DFT results

Crystal, Case, Functional, Remark, Result
amorphous In2O3 (a-In2O3), "In atom (bonded to 5 O at 2.06 to 2.27 Å), quenched sample no. 3, free of defects", LAK on r2SCAN geometries, "such values missed their lab check, which had only other elements; a learned potential made the glass", nuclear quadrupole interaction constant C_Q(¹¹⁵In) -166 MHz
amorphous oxide with a metal composition of In:Ga:Zn = 1:1:4, "Ga atom (neighbours O at 1.81, 1.81 and 1.84 Å; H at 1.73 Å; nearest metal Zn at 2.72 Å; 1.73 Å from the defect) at an O vacancy holding two H (charge 0; as two H on metals; the missing O was bonded to 1 Ga and 2 Zn; nearest metals Zn at 1.8 Å, Zn at 1.9 Å, Ga at 2.4 Å, Zn at 3.3 Å and Ga at 3.3 Å)", LAK on r2SCAN geometries, such values missed their lab check; a learned potential made the glass, ⁷¹Ga quadrupole coupling C_Q (eQV_zz/h) 18.4 MHz; asymmetry ηQ of the quadrupole coupling tensor 0.61
O vacancy with added F near the amorphous HfO2/amorphous InGa3Zn2O8 interface, "a-InGa3Zn2O8 side of interface 1, d = 2.5 Å", DFT (r2SCAN), one site in one model; includes a wider rearrangement of the stack; a lower structure may be missing; not checked against measurements, "DFT reaction energy of passivation against F2 molecules, EF at mid-gap in amorphous InGa3Zn2O8 (negative values exothermic) -3.33 eV; defect passivation energy using HF precursor, 1/2 H2 released, mid-gap Fermi level of amorphous InGa3Zn2O8 (negative = energy released) -0.52 eV"
non-crystalline Nb2O5, "reaction Nb-O + H2O → Nb-OH + H-O of one molecule with one Nb-O bond, one scissile bond of 3.99 Å selected for a low-lying transition state, with 6 O around the target Nb and 2 Nb around the leaving O, whose other bonds are at 55° and 167° to it", PBE0-D3(BJ) on r2SCAN+rVV10 geometries, a learned potential made the glass, calculated Γ-point band gap of the cell before the molecule is introduced 4.87 eV
P21/c monoclinic phase of Hf0.5Zr0.5O2 with Al dopants at 6.25% of cation sites and charge-neutralizing O vacancies at 1.56% of sites, "in-plane cell vectors of the polar phase's (111) plane scaled by +3% biaxial strain, own orientation of lowest energy, one special quasi-random Hf15Zr15Al2O63 cell", DFT-LDA, not checked against measurements, smallest of the three pseudocubic lattice parameters 4.924 Å; intermediate pseudocubic lattice parameter 5.077 Å; length of the longest pseudocubic cell edge 5.262 Å
non-crystalline In-Zn oxide of metal composition In:Zn = 1:3, "Zn atom (bonded to 4 O; to 5 O without the defect; 2.92 Å from the defect) at interstitial H (charge -1; as H on metal; nearest metals Zn at 1.6 Å, Zn at 1.7 Å, Zn at 2.6 Å, Zn at 2.6 Å and Zn at 2.8 Å)", LAK on r2SCAN geometries, "such values missed their lab check; a learned potential made the glass; usually not the lowest form at this charge; includes a lasting rearrangement of the glass; the sign means little, as η is near 1", nuclear quadrupole coupling constant C_Q of ⁶⁷Zn -24.2 MHz
the reaction RuO(CH2CHCH2)* → RuO* + CH2CHCH2* on Ru(0001), -, RPBE//rev-vdW-DF2, this method puts whole depositions too far uphill, ΔEr (each adsorbed species calculated separately) 0.05 eV
the reaction SiF2CH3* → CH3* + SiF2* on Si-terminated PtSi(011) (axes b < a < c), -, rev-vdW-DF2, this method missed its lab check, forward activation barrier from the adsorbed reactant 1.25 eV
reaction Ir(acac)* → Ir* + acac* on Ir(111), acac: acetylacetonate, optB88-vdW//rev-vdW-DF2, the same calculation in rev-vdW-DF2 missed its lab check, forward activation barrier from the adsorbed reactant 1.15 eV
Al(N(CH3)2)2(acac) adsorbed on Al-terminated RuAl(100), acac: acetylacetonate, rev-vdW-DF2, -, longest C-O bond length in the adsorbate 1.51 Å; longest Al-N bond length in the adsorbate 1.98 Å; longest C-N bond length in the adsorbate 1.49 Å
non-polar orthorhombic (Pbcn) HfO2 with Al on 6.25% of the cation sites and compensating vacancies on 1.56% of the O sites, "clamped to the polar phase's (111) plane at +3% biaxial strain, in its own lowest orientation, one quasi-random Hf30Al2O63 cell", r2SCAN+rVV10, not checked against measurements, smallest of the three pseudocubic lattice parameters 4.985 Å; intermediate pseudocubic lattice parameter 5.168 Å; length of the longest pseudocubic cell edge 5.549 Å
"SiH2F(ads) → SiH2(ads) + F(ads) on C54-TiSi2(131) (Si/Ti termination, a < b < c)", -, harmonic transition-state theory on r2SCAN+rVV10//rev-vdW-DF2, the same calculation in rev-vdW-DF2 missed its lab check on barriers, base-10 logarithm of the forward reaction rate constant in s⁻¹ at 200 °C 11.9; base-10 logarithm of the forward reaction rate constant in s⁻¹ at 300 °C 12.0; base-10 logarithm of the forward reaction rate constant in s⁻¹ at 400 °C 12.2; base-10 logarithm of the per-site reverse rate constant in s⁻¹ at 300 °C and unit coverages 6.5
β-silicon nitride, "Ti_Si center, charge -1, spin 1/2, about Cs symmetry, nucleus: Ti with 4 N at 1.93 to 1.99 Å, part of the defect and with the most spin", hybrid DFT (HSE06), "transition-metal guests' couplings missed their lab check; much of the isotropic part may be the PAW potential's error; the orbital term is left out, and may be large", ⁴⁷Ti isotropic hyperfine coupling constant 34.6 MHz
amorphous organosilicate dielectric (SiCOH) with a CH2 bridge fraction of 0.25 (model composition Si32C16O48H32), "reaction Si-C + H2O → Si-OH + H-C of one molecule with one Si-C bond, one site picked for a low-lying product, d(Si–C) = 1.87 Å, attacked Si bound to 2 O + 2 C, leaving C to 2 H + 2 Si, ∠Si–C–X = 107°, 111°, 116°", r2SCAN on r2SCAN+rVV10 geometries, not checked against measurements; the glass is a bond-switching model, E(pre-reaction complex) − E(empty glass) − E(free molecule) -0.36 eV
CH2C(O)CHCHCHCHCH on Mo(110), -, rev-vdW-DF2, -, Bader charge on the adsorbate (net) -2.20 e; adsorption-induced work function change at a coverage of one adsorbate per 1.12 nm² -0.68 eV; highest harmonic vibrational frequency of the adsorbate 3055 1/cm
third transition state in the aqueous cleavage of the Zr-N bond of Zr(OH)3-NHZr(OH)3 (a cluster model of the oxidised surface of a nitride of Zr) by H2O2 (keeping its O-O bond), "3 further explicit waters, etchant at 1 mol/L, a path on which the metal first binds the new group; at this point: Zr-O forms and H transfer", ωB97M-V/SMD//B3LYP-D4, -, WBI of the Zr–N bond to the leaving group 0.38; q_IAO(central Zr) 1.67 e; charge of the departing N atom in the intrinsic atomic orbital basis -0.97 e; Wiberg bond order of the Zr–O bond being formed 0.43